First-principles data

compound & space group & case & functional & remark & result & experiment \\
\hline
trigonal Zn$_{3}$MgSe$_{2}$Te$_{2}$ & P3m1, No. 156 & +2.4% (0001) biaxial strain, out-of-plane dimension fixed & AM05 & - & hole eff. mass (directional harmonic avg.) 0.327 m₀; E$_{strained}$ − E$_{unstrained}$ 10.49 meV per atom; average in-plane stress (tensile positive) 2.440 GPa & - \\
hexagonal Sb$_{2}$Te & - & +1% (0001) biaxial strain, out-of-plane dimension fixed & revPBE & doubtful & DOS near E$_{F}$ (about ±0.2 eV) 0.073 states/eV per atom & - \\
tetragonal InHF$_{2}$ & P4/mmm, No. 123 & - & PET-MAD-S 1.6 (machine-learned potential) & - & mean atomic volume 16.2 Å³ per atom & - \\
hexagonal FeBa$_{3}$N$_{3}$ & P6$_{3}$/m, No. 176 & -4.5% (0001) biaxial strain & PBEsol & - & lattice strain perpendicular to the (0001) planes 3.174 % & - \\
tetragonal B$_{2}$SbAs & P$\bar{4}$m2, No. 115 & - & HSE06@PBE & - & calculated energy band gap 1.38 eV & - \\
orthorhombic NiPtCoFe & Pmmm, No. 47 & - & PBEsol & - & formation energy per atom -0.13 eV per atom & - \\
tetragonal Al$_{2}$BiLuO$_{6}$ & P4/mmm, No. 123 & - & r²SCAN+rVV10 & - & electron band mass 0.43 m₀ & - \\
orthorhombic GeSc$_{2}$Se$_{2}$Te$_{2}$ & Imm2, No. 44 & -3% (001) biaxial strain & PBE & - & calculated energy band gap 0.00 eV & - \\
ZrTiS2Se2 & P3m1 & - & r²SCAN+rVV10 & without LO-TO splitting & highest-frequency Γ mode without LO–TO splitting 346 cm^-1 & - \\
cubic TaZnO$_{3}$ & Pm$\bar{3}$m, No. 221 & - & SevenNet-0 (machine-learned potential) & - & lowest zone-centre optic mode frequency (negative when imaginary) -144.3 cm^-1 & - \\
AuCdSb3 & I4mm & - & rVV10 & doubtful & DOS near E$_{F}$ (about ±0.2 eV) 0.509 states/eV per atom & - \\
tetragonal NbVO$_{4}$ & I$\bar{4}$m2, No. 119 & NM calculation & HSE06 & - & calculated energy band gap 0.00 eV & - \\
hexagonal NbMg$_{14}$Ca & P$\bar{6}$m2, No. 187 & - & PBEsol & - & a 6.419 Å; unit-cell parameter c 10.17 Å; density ρ 2.165 g/cm^3; mean nearest-neighbour distance 3.060 Å; shortest bond length from Ca to its first coordination sphere 3.210 Å; distance from calcium to the furthest atom in its first coordination sphere 3.243 Å & - \\
cubic NaO$_{3}$I & P2$_{1}$3, No. 198 & - & PBEsol & - & static dielectric constant κ 8.5 & - \\
BaTiO3 & Amm2 & +4.5% uniaxial strain along [100] & GLLB-SC & - & electron band mass 1.31 m₀ & unstrained BaTiO3 (P4mm): electron mass = 6.5 m_e \\
monoclinic SnRuSr$_{2}$O$_{6}$ & C2/m, No. 12 & uniaxial strain ε = -0.5% along [100] & SevenNet-l3i5 (machine-learned potential) & - & mean atomic volume 13.2 Å³ per atom & - \\
CsNaPb$_{2}$Cl$_{6}$ & P4/mmm, tetragonal & - & PBEsol & doubtful & relative permittivity ε$_{r}$ (electronic contribution, averaged over directions) 4.126; orientationally averaged refractive index in the long-wavelength limit 2.031 & - \\
NaCuSe & P4/nmm & -1% uniaxial strain along [110] & WC & - & calculated energy band gap 0.00 eV & - \\
orthorhombic Ti$_{2}$ScKO$_{6}$ & Amm2, No. 38 & - & SevenNet-0 (machine-learned potential) & - & lowest zone-centre optic mode frequency (negative when imaginary) -94.98 cm^-1 & - \\
rhombohedral MgCaOS & R3m, No. 160 & under an applied pressure of 2.5 GPa & PBEsol & - & a 3.485 Å; unit-cell parameter c 17.18 Å; density ρ 3.100 g/cm^3; mean nearest-neighbour distance 2.388 Å; shortest bond length from Mg to its first coordination sphere 2.355 Å; distance from magnesium to the furthest atom in its first coordination sphere 2.471 Å & - \\
hexagonal Cd$_{2}$SSe & P6$_{3}$mc, No. 186 & cell parameters taken from Hg$_{2}$SSe & AM05 & - & calculated smallest direct gap 0.647 eV & - \\
monoclinic SnAgIn$_{3}$ & Cm, No. 8 & - & PBEsol & - & mean atomic volume 23.8 Å³ per atom & - \\
tetragonal Zr$_{2}$CN & P4/mmm, No. 123 & uniaxial strain ε = +2.25% along [100] & LDA & - & DOS at E$_{F}$ 0.244 states/eV per atom; Fermi-surface average of v$_{F}$ 7.935 10⁵ m/s; E$_{strained}$ − E$_{unstrained}$ 7.736 meV per atom; uniaxial stress (+ tensile, − compressive) 9.194 GPa & - \\
NbWTe₄ & - & 2D form, both in-plane lattice constants changed by +2% & PBE & doubtful: the average over energy may be far from the value at the Fermi level itself, and can even change the other way & DOS near E$_{F}$ (about ±0.2 eV) 0.676 states/eV per atom & - \\